| Formula | Space group | System | Functional | Remark | Nitrogen-14 hyperfine interaction tensor eigenvalue closest to zero [MHz] | Principal component of A(¹⁴N) with the second-largest magnitude [MHz] | Principal ¹⁴N hyperfine coupling constant of largest magnitude [MHz] | Core-polarization contribution to the ¹⁴N isotropic hyperfine coupling constant [MHz] |
|---|---|---|---|---|---|---|---|---|
| GaN | - | Li–Li complex (Li_Ga–Li_i), charge +1, spin 1, about Cs symmetry, nucleus: N with 4 Ga at 1.93 to 1.95 Å, 2.98 Å from the atom with the most spin, mean of 2 alike | HSE06 | - | 0.31 | 0.35 | 5.18 | -1.58 |
| wurtzite AlN | P63mc | Sc on Al's site next to interstitial N, charge 0, spin 1/2, about Cs symmetry, nucleus: N with 4 Al at 1.87 to 1.90 Å, 2.74 Å from the atom with the most spin, mean of 2 alike | HSE06 | - | 6.84 | 6.90 | 12.8 | -1.72 |
| h-BN | P63/mmc | Al on B's site next to N on B's site, at the measured lattice, charge -1, spin 1/2, about C1 symmetry, nucleus: N with 3 N at 1.42 to 1.48 Å, part of the defect, 4.41 Å from the atom with the most spin | HSE06 | this charge is never the stable one; a lower, rearranged state exists | 1.05 | 1.19 | 1.34 | 0.06 |